First-principles data

With LAK on r2SCAN geometries, we obtain for an O atom (bonded to 3 In and 1 Zn; 3.44 Å from the defect) at an O vacancy (charge +2; the missing O was bonded to 3 In and 1 Zn; nearest metals In at 2.5 Å, In at 2.6 Å, Zn at 2.7 Å, In at 2.9 Å and In at 3.4 Å) in amorphous indium gallium zinc oxide with an atomic ratio of In:Ga:Zn = 3:1:1 (remark: such values missed their lab check; a learned potential made the glass) a ¹⁷O C_Q of 1.92 MHz.
With HSE06 on r2SCAN geometries, we obtain for an O atom (bonded to 2 In and 2 Zn; 3.17 Å from the defect) at an O vacancy with one H 2.1 Å away (charge -1; as H on metal; the missing O was bonded to 2 Ga and 1 Zn; the metals nearest to the vacant site are Ga at 1.4 Å, Ga at 1.4 Å, Zn at 1.9 Å, Ga at 3.8 Å and In at 3.8 Å) in low-density non-crystalline InGaZnO4 (mass density 5.24 g/cm³) (remark: such values missed their lab check; a learned potential made the glass; metals trap two of the electrons, and in HSE06 such forms are almost never as stable as charge +1) a ¹⁷O C_Q of 2.50 MHz.
Calculations on an O atom (bonded to 2 Ga and 1 Zn; 3.10 Å from the defect) at an O vacancy (charge 0; the missing O was bonded to 3 Ga; nearest metals Ga at 1.5 Å, Ga at 1.6 Å, Ga at 2.8 Å, Ga at 3.1 Å and Ga at 3.7 Å) in amorphous ternary oxide containing gallium and zinc in a mole ratio of 5 to 1 with LAK on r2SCAN geometries (remark: such values missed their lab check; a learned potential made the glass) yield a ¹⁷O C_Q of 4.22 MHz.
With HSE06 on r2SCAN geometries, we obtain for an O atom (bonded to 1 In and 3 Ga; 3.99 Å from the defect) at interstitial H (charge -1; as a hydroxyl; nearest metals Zn at 2.4 Å, Ga at 2.5 Å, Zn at 2.6 Å, Ga at 2.6 Å and In at 3.1 Å) in amorphous indium gallium zinc oxide with an atomic ratio of In:Ga:Zn = 1:4:1 (remark: such values missed their lab check; a learned potential made the glass; metals trap two of the electrons, and in HSE06 such forms are almost never as stable as charge +1; includes a lasting rearrangement of the glass) a ¹⁷O C_Q of -2.44 MHz.
With HSE06 on r2SCAN geometries, we obtain for an O atom (bonded to 3 In and 1 Zn; 3.86 Å from the defect) at interstitial H (charge +1; as a hydroxyl; nearest metals Zn at 2.5 Å, In at 2.7 Å, In at 2.8 Å, In at 2.8 Å and In at 3.4 Å) in amorphous indium gallium zinc oxide with an atomic ratio of In:Ga:Zn = 10:1:1 (remark: such values missed their lab check; a learned potential made the glass) a ¹⁷O C_Q of 4.49 MHz.
With HSE06 on r2SCAN geometries, we obtain for an O atom (bonded to 2 Ga; 2.90 Å from the defect) at an O vacancy holding one H (charge -1; as H on metal; the missing O was bonded to 1 In and 2 Ga; nearest metals Ga at 1.4 Å, Ga at 1.6 Å, In at 2.4 Å, Ga at 2.9 Å and Ga at 3.4 Å) in amorphous ternary oxide containing indium and gallium in a mole ratio of 1 to 5 (remark: such values missed their lab check; a learned potential made the glass; metals trap two of the electrons, and in HSE06 such forms are almost never as stable as charge +1) a ¹⁷O C_Q of 4.29 MHz.
With LAK on r2SCAN geometries, we obtain for an O atom (bonded to 2 In and 2 Ga; 2.80 Å from the defect) at an O vacancy holding one H (charge +1; as H on metal; the missing O was bonded to 2 In and 1 Ga; nearest metals Ga at 1.7 Å, In at 2.1 Å, In at 2.3 Å, Ga at 3.4 Å and Ga at 3.5 Å) in amorphous ternary oxide containing indium and gallium in a mole ratio of 1 to 2 (remark: such values missed their lab check; a learned potential made the glass) a ¹⁷O C_Q of 4.41 MHz.
With HSE06 on r2SCAN geometries, we obtain for an O atom (bonded to 1 In and 2 Zn; 2.88 Å from the defect) at an O vacancy with one H 3.4 Å away (charge -1; as H on metal; the missing O was bonded to 1 In, 1 Ga and 2 Zn; the metals nearest to the vacant site are In at 1.4 Å, In at 2.1 Å, In at 2.1 Å, Zn at 3.0 Å and Ga at 3.4 Å) in amorphous indium gallium zinc oxide with an atomic ratio of In:Ga:Zn = 4:2:3 (remark: such values missed their lab check; a learned potential made the glass; metals trap two of the electrons, and in HSE06 such forms are almost never as stable as charge +1) a ¹⁷O C_Q of 4.55 MHz.